Relaxed structures from a DFT study of these cases:
- tetrakis(dimethylamido)hafnium adsorbed on a full inhibitor layer of diethyl disulfide (bound by Et2S2 → 2 C2H5S*; 2.5 per nm²) on bare Ru(0001)
- the reaction Hf(NMe2)4 → C8H23HfN4* + H* (by C-H scission; Hf(NMe2)4 = tetrakis(dimethylamido)hafnium) at a full inhibitor layer of diethyl disulfide (bound by Et2S2 → 2 C2H5S*; 2.5 per nm²) on bare Ru(0001)
- the reaction [C2H5S]* + Hf(NMe2)4 → NMe2* + [C2H5S]Hf(NMe2)3 (Hf(NMe2)4 = tetrakis(dimethylamido)hafnium) at a full inhibitor layer of diethyl disulfide (bound by Et2S2 → 2 C2H5S*; 2.5 per nm²) on bare Ru(0001)
- the reaction Hf(NMe2)4 → Hf(NMe2)3* + NMe2* (Hf(NMe2)4 = tetrakis(dimethylamido)hafnium) at a full inhibitor layer of diethyl disulfide (bound by Et2S2 → 2 C2H5S*; 2.5 per nm²) on bare Ru(0001)
- tetrakis(dimethylamido)hafnium adsorbed on a full inhibitor layer of diethyl disulfide (bound by Et2S2 → 2 C2H5S*; 2.5 per nm²), less one molecule per cell, on bare Ru(0001)
- the reaction Hf(NMe2)4 → Hf(NMe2)3* + NMe2* (Hf(NMe2)4 = tetrakis(dimethylamido)hafnium) at a full inhibitor layer of diethyl disulfide (bound by Et2S2 → 2 C2H5S*; 2.5 per nm²), less one molecule per cell, on bare Ru(0001)
- the reaction Hf(NMe2)4 → C8H23HfN4* + H* (by C-H scission; Hf(NMe2)4 = tetrakis(dimethylamido)hafnium) at a full inhibitor layer of diethyl disulfide (bound by Et2S2 → 2 C2H5S*; 2.5 per nm²), less one molecule per cell, on bare Ru(0001)
- the reaction [C2H5S]* + Hf(NMe2)4 → NMe2* + [C2H5S]Hf(NMe2)3 (Hf(NMe2)4 = tetrakis(dimethylamido)hafnium) at a full inhibitor layer of diethyl disulfide (bound by Et2S2 → 2 C2H5S*; 2.5 per nm²), less one molecule per cell, on bare Ru(0001)

They can include metastable forms and reference structures, such as a clean host or a free molecule. Learned potentials proposed many of the starting structures, and made any amorphous part.

A slab (C24H64HfN4Ru100S8), relaxed in r2SCAN+rVV10 with the first 50 atoms held:
201
Lattice="13.485 0 0 -6.7425 11.6784 0 0 0 30" pbc="T T F"
Ru 0 1.557 6
Ru 2.697 1.557 6
Ru 5.394 1.557 6
Ru 8.091 1.557 6
Ru 10.788 1.557 6
Ru -1.349 3.893 6
Ru 1.348 3.893 6
Ru 4.045 3.893 6
Ru 6.742 3.893 6
Ru 9.439 3.893 6
Ru -2.697 6.229 6
Ru 0 6.229 6
Ru 2.697 6.229 6
Ru 5.394 6.229 6
Ru 8.091 6.229 6
Ru -4.046 8.564 6
Ru -1.349 8.564 6
Ru 1.348 8.564 6
Ru 4.045 8.564 6
Ru 6.742 8.564 6
Ru -5.394 10.9 6
Ru -2.697 10.9 6
Ru 0 10.9 6
Ru 2.697 10.9 6
Ru 5.394 10.9 6
Ru 1.348 0.779 8.126
Ru 4.045 0.779 8.126
Ru 6.742 0.779 8.126
Ru 9.439 0.779 8.126
Ru 12.136 0.779 8.126
Ru 0 3.114 8.126
Ru 2.697 3.114 8.126
Ru 5.394 3.114 8.126
Ru 8.091 3.114 8.126
Ru 10.788 3.114 8.126
Ru -1.349 5.45 8.126
Ru 1.348 5.45 8.126
Ru 4.045 5.45 8.126
Ru 6.742 5.45 8.126
Ru 9.439 5.45 8.126
Ru -2.697 7.786 8.126
Ru 0 7.786 8.126
Ru 2.697 7.786 8.126
Ru 5.394 7.786 8.126
Ru 8.091 7.786 8.126
Ru -4.046 10.121 8.126
Ru -1.349 10.121 8.126
Ru 1.348 10.121 8.126
Ru 4.045 10.121 8.126
Ru 6.742 10.121 8.126
Ru 2.699 1.559 10.234
Ru 10.794 1.559 10.233
Ru 6.744 3.892 10.23
Ru 9.445 3.886 10.243
Ru -2.692 6.233 10.231
Ru 2.693 6.228 10.246
Ru -4.038 8.559 10.242
Ru -1.344 8.573 10.245
Ru 1.347 8.559 10.245
Ru 4.05 8.56 10.237
Ru 6.743 8.563 10.237
Ru -5.393 10.907 10.242
Ru -0.002 10.892 10.232
Ru 5.39 10.907 10.249
Ru -0.003 1.554 10.251
Ru 5.393 1.557 10.259
Ru 8.091 1.552 10.253
Ru -1.347 3.896 10.261
Ru 1.356 3.887 10.254
Ru 4.036 3.889 10.253
Ru 0.003 6.221 10.266
Ru 5.403 6.229 10.255
Ru 8.084 6.221 10.253
Ru -2.691 10.899 10.258
Ru 2.701 10.896 10.252
Ru 1.317 0.784 12.316
Ru 4.035 0.786 12.316
Ru 6.744 0.768 12.325
Ru 9.442 0.775 12.314
Ru 12.167 0.772 12.331
Ru 0.004 3.142 12.281
Ru 5.394 3.115 12.317
Ru 8.084 3.12 12.301
Ru 10.794 3.113 12.324
Ru -1.349 5.425 12.324
Ru 4.025 5.435 12.275
Ru 1.364 5.466 12.349
Ru 6.742 5.472 12.336
Ru 9.445 5.458 12.301
Ru 0.026 7.732 12.344
Ru -2.677 7.785 12.297
Ru 2.724 7.794 12.303
Ru 5.413 7.763 12.319
Ru 8.062 7.796 12.314
Ru -4.029 10.105 12.313
Ru -1.366 10.1 12.333
Ru 1.341 10.126 12.299
Ru 4.049 10.118 12.317
Ru 6.779 10.137 12.299
Ru 2.705 3.163 12.354
S 2.66 1.544 14.004
S 10.797 1.545 14.015
S 6.755 3.858 14.018
S 4.091 8.502 14.041
S 0.008 10.832 14.03
S -2.81 6.317 14.054
S 8.048 9.338 14.067
S 0.983 6.715 14.322
H -0.477 4.875 14.943
H 3.932 5.821 15.259
H -2.708 9.038 15.255
H 5.696 10.563 15.354
C 0.104 5.597 15.515
H 9.174 3.978 15.564
H 5.548 6.45 15.58
H 9.145 7.176 15.639
H 2.459 10.706 15.604
H -0.468 2.198 15.714
C -3.264 7.006 15.715
C 2.796 1.333 15.828
H 4.935 1.516 15.838
C 7.079 3.523 15.803
H 1.805 4.304 15.771
C 3.963 7.909 15.79
H 0.407 9.267 15.751
C 7.424 9.377 15.81
C 0.346 10.358 15.781
C 10.965 1.55 15.852
H 7.14 2.434 15.864
C 4.504 6.499 15.901
H 6.883 8.435 15.93
H -6.406 11.51 15.879
H 2.774 0.25 15.978
H 2.898 7.96 16.032
H -1.433 8.107 16.033
C -2.509 8.279 16.017
H 11.111 0.508 16.136
H 4.078 3.035 16.104
H -1.613 3.487 16.08
H -0.582 6.211 16.104
C 6.538 10.577 16.051
H 10.007 1.894 16.244
C 8.348 4.213 16.241
H 8.211 5.294 16.23
H 8.302 0.398 16.255
H 1.9 1.779 16.268
C 4.071 1.967 16.332
C -1.375 2.44 16.276
C 1.633 10.988 16.261
H 6.205 3.866 16.359
C 1.141 4.917 16.388
H 4.516 8.626 16.401
H -0.525 10.659 16.369
H -3.074 6.222 16.452
H -5.178 9.364 16.456
H 1.753 5.648 16.924
H 4.427 6.144 16.934
H -2.812 8.656 17
H 0.656 4.273 17.129
H 6.164 10.574 17.081
H -1.169 2.321 17.344
H 8.62 3.912 17.258
H 1.861 10.662 17.281
H 4.168 1.837 17.414
H -2.486 10.923 17.754
H 8.212 7.269 17.944
H -4.929 11.155 18.042
H -2.34 5.013 18.053
H -0.615 6.827 18.258
H 6.556 7.696 18.401
H 7.122 6.02 18.554
C 7.42 7.072 18.681
C -2.446 10.612 18.81
H -1.568 9.968 18.921
H 9.703 5.112 19.08
C -2.704 5.288 19.057
C -4.811 10.792 19.074
N -3.654 9.93 19.215
C -0.987 6.935 19.288
H -5.726 10.259 19.347
N -2.406 6.665 19.382
H -2.27 11.52 19.41
H -0.755 7.956 19.612
H 2.01 0.004 19.718
H -2.231 4.59 19.765
H -0.4 6.252 19.921
N 7.888 7.352 20.024
Hf -3.707 8.075 20.088
H 5.985 7.693 20.878
H 6.571 6.029 21.013
C 6.888 7.082 21.029
H 7.283 7.303 22.021
N -3.274 8.363 22.051
H -3.824 10.388 22.101
H -2.615 6.392 22.353
C -3.431 9.614 22.764
C -2.738 7.325 22.908
H -2.473 9.972 23.171
H -1.756 7.603 23.321
H -4.124 9.51 23.612
H -3.403 7.124 23.762

A slab (C24H64HfN4Ru100S8), relaxed in r2SCAN+rVV10 with the first 50 atoms held:
201
Lattice="13.485 0 0 -6.7425 11.6784 0 0 0 30" pbc="T T F"
Ru 0 1.557 6
Ru 2.697 1.557 6
Ru 5.394 1.557 6
Ru 8.091 1.557 6
Ru 10.788 1.557 6
Ru -1.349 3.893 6
Ru 1.348 3.893 6
Ru 4.045 3.893 6
Ru 6.742 3.893 6
Ru 9.439 3.893 6
Ru -2.697 6.229 6
Ru 0 6.229 6
Ru 2.697 6.229 6
Ru 5.394 6.229 6
Ru 8.091 6.229 6
Ru -4.046 8.564 6
Ru -1.349 8.564 6
Ru 1.348 8.564 6
Ru 4.045 8.564 6
Ru 6.742 8.564 6
Ru -5.394 10.9 6
Ru -2.697 10.9 6
Ru 0 10.9 6
Ru 2.697 10.9 6
Ru 5.394 10.9 6
Ru 1.348 0.779 8.126
Ru 4.045 0.779 8.126
Ru 6.742 0.779 8.126
Ru 9.439 0.779 8.126
Ru 12.136 0.779 8.126
Ru 0 3.114 8.126
Ru 2.697 3.114 8.126
Ru 5.394 3.114 8.126
Ru 8.091 3.114 8.126
Ru 10.788 3.114 8.126
Ru -1.349 5.45 8.126
Ru 1.348 5.45 8.126
Ru 4.045 5.45 8.126
Ru 6.742 5.45 8.126
Ru 9.439 5.45 8.126
Ru -2.697 7.786 8.126
Ru 0 7.786 8.126
Ru 2.697 7.786 8.126
Ru 5.394 7.786 8.126
Ru 8.091 7.786 8.126
Ru -4.046 10.121 8.126
Ru -1.349 10.121 8.126
Ru 1.348 10.121 8.126
Ru 4.045 10.121 8.126
Ru 6.742 10.121 8.126
Ru 2.698 1.559 10.234
Ru 10.796 1.559 10.233
Ru 6.744 3.893 10.23
Ru 9.445 3.885 10.242
Ru -2.691 6.233 10.229
Ru 2.694 6.227 10.246
Ru -4.036 8.558 10.24
Ru -1.344 8.572 10.244
Ru 1.349 8.558 10.244
Ru 4.052 8.56 10.235
Ru 6.743 8.562 10.237
Ru -5.392 10.908 10.24
Ru -0.002 10.891 10.231
Ru 5.391 10.907 10.248
Ru -0.003 1.553 10.251
Ru 5.393 1.557 10.257
Ru 8.091 1.552 10.253
Ru -1.346 3.896 10.261
Ru 1.356 3.888 10.254
Ru 4.037 3.889 10.252
Ru 0.004 6.221 10.266
Ru 5.403 6.229 10.254
Ru 8.084 6.22 10.252
Ru -2.69 10.899 10.257
Ru 2.701 10.896 10.251
Ru 1.318 0.785 12.315
Ru 4.034 0.787 12.314
Ru 6.743 0.768 12.322
Ru 9.443 0.775 12.313
Ru 12.166 0.772 12.331
Ru 0.005 3.143 12.28
Ru 5.395 3.115 12.314
Ru 8.085 3.119 12.301
Ru 10.795 3.112 12.324
Ru -1.346 5.423 12.325
Ru 4.026 5.433 12.276
Ru 6.742 5.471 12.336
Ru 9.445 5.458 12.298
Ru 0.028 7.733 12.342
Ru -2.676 7.784 12.296
Ru 2.726 7.792 12.302
Ru 5.413 7.761 12.318
Ru 8.065 7.793 12.311
Ru -4.029 10.102 12.312
Ru -1.365 10.099 12.332
Ru 1.342 10.125 12.297
Ru 4.052 10.118 12.315
Ru 6.781 10.136 12.297
Ru 2.705 3.162 12.353
Ru 1.364 5.466 12.352
S 2.661 1.546 14.004
S 10.796 1.545 14.013
S 6.754 3.863 14.016
S -2.803 6.31 14.048
S 4.093 8.513 14.034
S 0.011 10.836 14.024
S 8.055 9.339 14.062
S 0.996 6.726 14.319
H -0.494 4.917 14.963
H -2.684 9.037 15.228
H 3.96 5.861 15.345
H 5.724 10.588 15.371
C 0.121 5.618 15.524
H 9.165 3.992 15.587
H 5.576 6.522 15.594
H 9.163 7.185 15.63
H 2.452 10.773 15.604
H 1.8 4.289 15.715
C -3.247 7.012 15.706
C 2.791 1.358 15.831
H 4.931 1.542 15.837
H -0.489 2.233 15.756
C 7.063 3.561 15.809
C 3.98 7.969 15.797
H 0.427 9.292 15.76
C 7.47 9.422 15.817
C 0.347 10.382 15.78
H -6.369 11.554 15.828
C 10.945 1.571 15.851
H 7.118 2.474 15.895
C 4.541 6.569 15.945
H 2.767 0.277 16.001
H -1.659 3.523 16.028
H 2.916 8.013 16.045
H -1.414 8.112 16.021
C -2.49 8.286 15.999
H 6.937 8.482 15.979
C 6.584 10.626 16.044
H 4.072 3.063 16.094
H -0.53 6.244 16.139
H 8.265 0.448 16.25
H 11.107 0.535 16.15
H 9.978 1.903 16.231
C 8.332 4.254 16.245
H 8.204 5.335 16.198
H 1.896 1.813 16.262
C 4.067 1.996 16.329
C -1.417 2.488 16.275
C 1.62 11.039 16.26
H 6.187 3.922 16.351
C 1.164 4.902 16.361
H -3.057 6.23 16.445
H 4.528 8.709 16.385
H -5.116 9.432 16.44
H -0.532 10.675 16.359
H 1.802 5.611 16.895
H 4.5 6.255 16.993
H -2.795 8.674 16.977
H 0.683 4.253 17.1
H 6.239 10.652 17.084
H 8.584 3.98 17.274
H 1.855 10.722 17.281
H 4.165 1.873 17.411
H -1.249 2.416 17.355
H -2.487 10.954 17.697
H -1.777 5.209 17.905
H 8.35 7.371 17.934
H -4.875 11.069 18.176
H -0.276 7.216 18.354
H 7.278 6.083 18.494
H 6.735 7.774 18.538
C 7.604 7.114 18.699
H -1.429 9.992 18.732
C -2.328 10.615 18.733
H 10.228 5.053 18.871
C -2.205 5.347 18.908
N -3.471 9.886 19.235
C -4.665 10.706 19.194
H -2.117 11.511 19.338
N -2.078 6.711 19.366
C -0.698 7.156 19.369
H -5.538 10.139 19.531
H -1.68 4.646 19.576
H -0.608 8.151 19.823
H -4.571 11.596 19.837
H -0.057 6.48 19.955
N 8.158 7.253 20.03
Hf -3.452 8.022 20.099
H 6.888 5.849 20.966
H 6.305 7.519 21.011
C 7.212 6.896 21.06
H 7.661 7.025 22.046
N -3.005 8.27 22.066
H -4.003 10.116 22.179
H -1.896 6.505 22.291
C -3.41 9.446 22.807
C -2.205 7.375 22.874
H -2.542 10.016 23.174
H -1.297 7.872 23.251
H -4.019 9.181 23.684
H -2.763 7.014 23.751

A slab (C24H64HfN4Ru100S8), relaxed in r2SCAN+rVV10 with the first 50 atoms held:
201
Lattice="13.485 0 0 -6.7425 11.6784 0 0 0 30" pbc="T T F"
Ru 0 1.557 6
Ru 2.697 1.557 6
Ru 5.394 1.557 6
Ru 8.091 1.557 6
Ru 10.788 1.557 6
Ru -1.349 3.893 6
Ru 1.348 3.893 6
Ru 4.045 3.893 6
Ru 6.742 3.893 6
Ru 9.439 3.893 6
Ru -2.697 6.229 6
Ru 0 6.229 6
Ru 2.697 6.229 6
Ru 5.394 6.229 6
Ru 8.091 6.229 6
Ru -4.046 8.564 6
Ru -1.349 8.564 6
Ru 1.348 8.564 6
Ru 4.045 8.564 6
Ru 6.742 8.564 6
Ru -5.394 10.9 6
Ru -2.697 10.9 6
Ru 0 10.9 6
Ru 2.697 10.9 6
Ru 5.394 10.9 6
Ru 1.348 0.779 8.126
Ru 4.045 0.779 8.126
Ru 6.742 0.779 8.126
Ru 9.439 0.779 8.126
Ru 12.136 0.779 8.126
Ru 0 3.114 8.126
Ru 2.697 3.114 8.126
Ru 5.394 3.114 8.126
Ru 8.091 3.114 8.126
Ru 10.788 3.114 8.126
Ru -1.349 5.45 8.126
Ru 1.348 5.45 8.126
Ru 4.045 5.45 8.126
Ru 6.742 5.45 8.126
Ru 9.439 5.45 8.126
Ru -2.697 7.786 8.126
Ru 0 7.786 8.126
Ru 2.697 7.786 8.126
Ru 5.394 7.786 8.126
Ru 8.091 7.786 8.126
Ru -4.046 10.121 8.126
Ru -1.349 10.121 8.126
Ru 1.348 10.121 8.126
Ru 4.045 10.121 8.126
Ru 6.742 10.121 8.126
Ru 2.702 1.56 10.238
Ru 10.793 1.552 10.235
Ru 1.348 3.886 10.223
Ru 6.751 3.885 10.239
Ru 9.44 3.891 10.231
Ru -2.698 6.227 10.229
Ru 5.398 6.224 10.234
Ru 8.092 6.218 10.247
Ru -4.031 8.566 10.237
Ru -1.356 8.559 10.231
Ru 1.354 8.577 10.248
Ru 6.736 8.577 10.24
Ru -2.693 10.902 10.228
Ru 0 10.894 10.231
Ru 0 1.547 10.26
Ru 5.393 1.56 10.252
Ru 8.096 1.559 10.258
Ru -1.341 3.892 10.252
Ru 4.04 3.893 10.251
Ru 0 6.213 10.255
Ru 2.695 6.224 10.251
Ru 4.046 8.595 10.256
Ru -5.39 10.91 10.259
Ru 2.711 10.892 10.279
Ru 5.379 10.898 10.267
Ru 1.347 0.805 12.333
Ru 4.041 0.791 12.323
Ru 6.73 0.762 12.303
Ru 9.44 0.773 12.327
Ru 0.016 3.142 12.276
Ru 2.696 3.116 12.302
Ru 5.432 3.105 12.324
Ru 8.065 3.123 12.329
Ru 10.786 3.117 12.295
Ru -1.345 5.411 12.331
Ru 1.345 5.427 12.336
Ru 4.041 5.43 12.315
Ru 9.437 5.44 12.307
Ru 6.739 5.472 12.306
Ru -2.687 7.782 12.309
Ru 0 7.771 12.292
Ru 2.675 7.78 12.296
Ru 5.392 7.785 12.276
Ru 8.101 7.782 12.281
Ru -4.041 10.09 12.298
Ru -1.384 10.1 12.278
Ru 1.355 10.113 12.33
Ru 12.154 0.81 12.37
Ru 6.812 10.115 12.357
Ru 4.031 10.042 12.486
H 5.471 10.906 13.308
S 10.784 1.647 14.021
S -2.771 6.252 14.043
S 5.429 6.315 14.04
S 1.361 6.969 14.047
S -0.155 10.849 14.015
S 2.779 1.661 14.109
S -5.309 9.443 14.133
S 6.778 3.35 14.281
H 3.497 8.553 14.702
H 5.204 9.079 14.836
C 4.168 9.415 14.767
H 2.306 11.415 15.056
H -2.002 8.893 15.244
H 0.177 0.185 15.345
H 7.651 1.416 15.447
H 5.882 1.458 15.416
H -0.203 2.379 15.377
H 4.063 3.225 15.367
H -1.277 3.773 15.389
H -4.222 11.124 15.446
C 6.776 2.05 15.592
C 3.111 2.741 15.6
H 2.326 3.499 15.566
H 8.996 4.625 15.691
C 6.187 6.418 15.722
H 9.27 7.192 15.655
H 6.754 7.352 15.689
H 1.762 9.874 15.735
C -5.02 10.42 15.685
C -0.897 10.663 15.709
H -1.779 11.307 15.676
C 11.218 1.905 15.788
H 0.55 4.833 15.85
H 6.878 5.575 15.763
H 2.708 6.095 15.761
C -3.394 6.478 15.775
C 1.746 6.608 15.809
C -1.069 2.82 15.881
H -0.409 8.569 15.923
N 3.846 10.244 15.879
C 2.476 10.7 15.87
C -1.275 9.231 15.986
C -6.289 11.123 16.098
H 11.392 0.906 16.19
H 6.363 10.419 16.162
H 10.326 2.328 16.257
H -2.591 6.95 16.342
H 1.886 7.566 16.316
C 9.64 5.171 16.386
C 0.674 5.745 16.433
H -4.658 9.703 16.424
H -0.181 11.069 16.427
H -0.292 6.255 16.454
H 10.494 4.541 16.635
H 4.589 5.447 16.793
C 5.17 6.372 16.837
H 4.468 7.209 16.782
H 2.229 11.229 16.805
H 3.894 1.21 16.922
C 3.125 1.986 16.91
H -0.804 3.008 16.926
C 6.752 2.697 16.964
H -1.709 9.145 16.989
H 2.16 1.517 17.107
H 7.655 3.282 17.147
H 5.894 3.366 17.07
H -6.171 11.615 17.069
H 9.079 5.363 17.307
H 7.181 8.546 17.311
H 0.946 5.475 17.458
H 6.681 1.934 17.746
H 3.338 2.675 17.734
H 5.672 6.407 17.808
Hf 4.2 10.051 17.917
H 1.012 9.889 18.041
H 0.761 8.155 18.249
C 7.151 8.727 18.384
H 9.354 1.873 18.511
C 1.296 9.03 18.65
H 8.013 9.362 18.645
H 8.54 0.313 18.722
N 2.73 8.825 18.653
N 10.643 0.214 18.769
H 11.804 1.979 18.824
N 5.906 9.336 18.771
H 7.303 7.76 18.89
C 9.404 0.904 19.035
H 2.598 6.736 18.956
H 12.713 0.479 19.059
C 11.765 0.977 19.279
C 3.044 7.631 19.419
H 4.121 7.471 19.475
H 0.914 9.198 19.669
H 9.28 1.111 20.109
C 5.838 9.503 20.215
H 11.705 1.119 20.369
H 2.651 7.693 20.446
H 4.89 9.963 20.517
H 6.648 10.148 20.587
H 5.915 8.538 20.738

A slab (C24H64HfN4Ru100S8), relaxed in r2SCAN+rVV10 with the first 50 atoms held:
201
Lattice="13.485 0 0 -6.7425 11.6784 0 0 0 30" pbc="T T F"
Ru 0 1.557 6
Ru 2.697 1.557 6
Ru 5.394 1.557 6
Ru 8.091 1.557 6
Ru 10.788 1.557 6
Ru -1.349 3.893 6
Ru 1.348 3.893 6
Ru 4.045 3.893 6
Ru 6.742 3.893 6
Ru 9.439 3.893 6
Ru -2.697 6.229 6
Ru 0 6.229 6
Ru 2.697 6.229 6
Ru 5.394 6.229 6
Ru 8.091 6.229 6
Ru -4.046 8.564 6
Ru -1.349 8.564 6
Ru 1.348 8.564 6
Ru 4.045 8.564 6
Ru 6.742 8.564 6
Ru -5.394 10.9 6
Ru -2.697 10.9 6
Ru 0 10.9 6
Ru 2.697 10.9 6
Ru 5.394 10.9 6
Ru 1.348 0.779 8.126
Ru 4.045 0.779 8.126
Ru 6.742 0.779 8.126
Ru 9.439 0.779 8.126
Ru 12.136 0.779 8.126
Ru 0 3.114 8.126
Ru 2.697 3.114 8.126
Ru 5.394 3.114 8.126
Ru 8.091 3.114 8.126
Ru 10.788 3.114 8.126
Ru -1.349 5.45 8.126
Ru 1.348 5.45 8.126
Ru 4.045 5.45 8.126
Ru 6.742 5.45 8.126
Ru 9.439 5.45 8.126
Ru -2.697 7.786 8.126
Ru 0 7.786 8.126
Ru 2.697 7.786 8.126
Ru 5.394 7.786 8.126
Ru 8.091 7.786 8.126
Ru -4.046 10.121 8.126
Ru -1.349 10.121 8.126
Ru 1.348 10.121 8.126
Ru 4.045 10.121 8.126
Ru 6.742 10.121 8.126
Ru 2.699 1.56 10.233
Ru 10.797 1.554 10.248
Ru -1.356 3.892 10.245
Ru 1.352 3.89 10.247
Ru 6.75 3.888 10.245
Ru 9.439 3.897 10.232
Ru -2.698 6.225 10.229
Ru 2.697 6.23 10.236
Ru 5.398 6.229 10.228
Ru 8.097 6.22 10.237
Ru 4.053 8.584 10.232
Ru 6.748 8.575 10.25
Ru -2.697 10.894 10.249
Ru -0.005 10.889 10.23
Ru 5.392 10.9 10.246
Ru 0.002 1.54 10.268
Ru 5.397 1.554 10.257
Ru 8.102 1.559 10.252
Ru 4.042 3.887 10.251
Ru 0 6.225 10.254
Ru -4.036 8.56 10.252
Ru -1.349 8.553 10.259
Ru 1.349 8.566 10.26
Ru -5.406 10.911 10.273
Ru 2.708 10.897 10.256
Ru 4.055 0.78 12.318
Ru 6.748 0.756 12.316
Ru 9.447 0.756 12.287
Ru 0.003 3.146 12.271
Ru 2.704 3.118 12.319
Ru 5.445 3.106 12.333
Ru 8.088 3.112 12.333
Ru 10.789 3.081 12.315
Ru -1.332 5.418 12.328
Ru 1.362 5.419 12.277
Ru 4.025 5.438 12.304
Ru 6.753 5.476 12.31
Ru 9.459 5.453 12.296
Ru 0.044 7.743 12.326
Ru -2.694 7.79 12.343
Ru 2.679 7.79 12.324
Ru 5.361 7.824 12.308
Ru 8.107 7.815 12.313
Ru -4.005 10.099 12.279
Ru -1.373 10.098 12.313
Ru 1.385 10.123 12.328
Ru 4.019 10.119 12.289
Ru 1.363 0.789 12.366
Ru 12.086 0.796 12.425
Ru 6.761 10.086 12.386
H 6.717 11.675 13.356
S 5.34 6.272 13.985
S -0.091 10.833 14.047
S 2.824 1.644 14.093
S -2.717 6.158 14.09
S 11.328 2.027 14.324
S 6.818 3.392 14.28
S 1.418 7.524 14.286
S 7.524 8.932 14.303
H 0.085 3.058 14.44
H 1.01 5.112 14.601
H -3.754 10.032 14.587
H 5.007 10.157 14.705
H 2.724 11.381 14.945
C -0.744 2.88 15.156
H 2.61 5.618 15.159
C 1.553 5.888 15.162
C -4.661 9.892 15.203
H 5.998 1.444 15.396
H 9.648 4.499 15.403
H -5.08 10.886 15.382
H 7.765 1.512 15.475
H 4.085 3.079 15.5
H -1.111 3.863 15.457
H -1.374 8.576 15.52
H 2.624 9.71 15.507
C 6.847 2.093 15.593
C 9.869 5.548 15.614
H 8.928 6.104 15.596
C 3.166 2.522 15.701
C 5.124 10.575 15.709
H -1.818 11.062 15.653
H 2.349 3.238 15.806
C 5.436 6.137 15.827
C -0.814 10.645 15.76
C 2.789 10.741 15.835
H 0.275 1.163 15.939
H 4.953 5.187 16.061
H 6.5 6.053 16.059
H 6.132 10.73 16.081
H 3.755 7.46 16.172
C -0.837 9.211 16.23
C -0.225 2.059 16.314
H -3.77 8.244 16.253
H 5.344 8.224 16.311
H 0.174 8.815 16.319
N 4.11 10.901 16.446
H -0.231 11.286 16.427
H -0.066 6.311 16.528
C 4.782 7.312 16.517
C -4.308 9.163 16.483
H 2.01 11.022 16.545
C 0.983 6.013 16.562
H 4.163 0.96 16.82
C 3.283 1.599 16.896
H 0.493 2.625 16.916
H -1.966 5.096 16.944
C -2.843 5.743 16.901
H 2.406 0.956 16.991
H 12.433 1.759 16.965
C 6.748 2.757 16.954
H -2.5 6.772 17.02
H 8.271 8.89 17.035
H 5.805 3.298 17.059
H 7.556 3.478 17.099
H 1.052 5.058 17.096
H 1.529 6.764 17.139
H -3.675 9.779 17.129
H -1.329 9.148 17.207
H 10.216 2.935 17.354
H 4.769 7.147 17.601
H 9.216 1.528 17.685
H 6.796 2.015 17.76
H 3.373 2.183 17.818
H 10.007 5.499 17.76
C 9.848 2.292 18.165
H 1.541 8.967 18.255
H -5.745 10.585 18.437
H 0.115 0.436 18.476
H 3.283 8.792 18.466
Hf 4.192 11.383 18.559
H 9.19 2.884 18.814
H -1.243 3.327 18.824
N 10.931 1.676 18.915
C 2.37 9.167 18.949
C -6.433 11.192 19.04
H 0.424 11.007 19.087
N 2.484 10.585 19.246
N 5.814 10.483 19.326
H 6.679 8.566 19.489
C 11.788 2.643 19.556
C 1.266 11.144 19.783
H 2.209 8.567 19.856
H 8.13 0.534 19.969
H -5.91 11.484 19.961
H -0.894 2.141 20.099
C 6.038 9.256 20.055
H 11.226 3.258 20.272
H 5.09 8.752 20.256
H 0.986 10.664 20.731
H 6.528 9.446 21.019
